Simulation summary

crystal & symmetry & theory & result \\
\hline
orthorhombic hafnium carbodiimide & Pbcn & r²SCAN & electron density-of-states effective mass 1.3 m₀; effective conduction band density of states (300 K) 3.6e+19 cm^-3; splitting between the lowest and second-lowest conduction bands 0.13 eV; m_h* 1.3 m₀; valence band DOS mass 1.7 m₀; valence band effective density of states N_v at 300 K 5.7e+19 cm^-3 \\
Ca3PtSi3 & C2/m & r²SCAN & unscreened intraband plasma energy 2.96 eV; smallest principal value of unscreened ħω_p 2.00 eV; lowest bulk plasmon energy 14.21 eV; solar absorptance α_s (opaque) 56 %; luminous transmittance T_lum for a 10 nm thin film 33 %; width of the energy range where the principal components of Re ε differ in sign 0.00 eV \\
LaMg3Zn2 & C2/m & r²SCAN & La 5d PDOS per atom integrated over occupied states 2.9; centre of gravity of the occupied La 5d states with respect to the Fermi energy -1.26 eV; La 4f PDOS per atom integrated over occupied states 0.1; centre of gravity of the occupied La 4f states with respect to the Fermi energy -1.00 eV; Zn 3d PDOS per atom integrated over occupied states 10; centre of gravity of the occupied Zn 3d states with respect to the Fermi energy -7.20 eV \\
orthorhombic Pd5Te & Cmmm & r²SCAN & smallest palladium–palladium separation d_min 2.78 angstrom; shortest Pd–Te bond length 2.78 angstrom \\
orthorhombic PuO5P & Pnma & r²SCAN+U & volume 14.5 Å³ per atom \\
LiAcVN3 & Cmcm & r²SCAN shifted to the HSE06 gap & calculated onset–gap separation (E_onset − E_gap) 0.33 eV; direct optical absorption onset E_onset at 10 μm⁻¹ 2.20 eV; α_dir(589 nm) 8.2 per μm; theoretical maximum power conversion efficiency of a 0.5 μm thick solar cell from direct absorption 21.4 % \\
orthorhombic Sn6CuY2 & Cmmm & r²SCAN & real part of the relative permittivity at 633 nm -7.9; imaginary part of the dielectric function at 633 nm 25 \\
monoclinic NH4HS2O7 & P21/c & r²SCAN+rVV10 shifted to the HSE06 gap & RI at 589 nm (along b) 1.55; real part of the refractive index at 589 nm with the electric field 34° off the a axis 1.55; n(589 nm) at 50° from c 1.58 \\
VNi9Sn2 & P4/mmm & r²SCAN & C11 292 GPa; C12 154 GPa; C13 158 GPa; C33 283 GPa; C44 112 GPa; C66 117 GPa \\
orthorhombic GaMo3Ti4 & Pmmm & r²SCAN & imaginary part of the dielectric constant due to interband transitions at 3 eV 18; imaginary part of the dielectric constant due to interband transitions at 5 eV 12 \\
orthorhombic Ca6Sr5Ba2 & Pbam & r²SCAN & Ba 5p PDOS per atom integrated over occupied states 6.0; centre of gravity of the occupied Ba 5p states with respect to the Fermi energy -14.71 eV \\
SmPdZn & P-62m & r²SCAN & average Bader volume per Sm atom 18.9 Å³; average Bader volume per Pd atom 23.8 Å³; average Bader volume per Zn atom 17.9 Å³ \\